Calculated properties

crystal; space group; system; method; strain normal to the (0001) plane [%]
2H-AgGaO2; -; (0001)-plane biaxial strain: -1.2%; PBE; 0.428
N5 Nb2 Ti2 V1; R3m; (0001)-plane biaxial strain: +1%; LDA; -0.924
Se1 Sn5 Te4; R-3m; (0001)-plane biaxial strain: +1%; PBEsol; -1.033
calcite-type AlBO3; R-3c; (0001)-plane biaxial strain: -1.5%; PBEsol; 0.890
MAX-phase Ti2AlN; -; (0001)-plane biaxial strain: -1.6%; PBE; 0.994
Hf2 Mo1 N4 Nb1; P3m1; (0001)-plane biaxial strain: -0.8%; PBE; 0.474
In2Ga2AlSb5; R3m; -0.75% biaxial strain in the (0001) plane; PBE; 0.395
Al1 C4 Si1 Ti6; P-6m2; (0001)-plane biaxial strain: +3%; PBE; -1.509
Hf2 S2 Se1 Te1; P3m1; (0001)-plane biaxial strain: +1.2%; PBE+D3(BJ); -0.649
Al2 N1 P1; R3m; (0001)-plane biaxial strain: -3%; PBEsol; 1.904
Mn1 S8 Ta4; P6_3/mmc; (0001)-plane biaxial strain: -1.2%; PBE; 0.515
Ga1 Ge2 Sb1 Te5; P3m1; (0001)-plane biaxial strain: -0.8%; rev-vdW-DF2; 0.896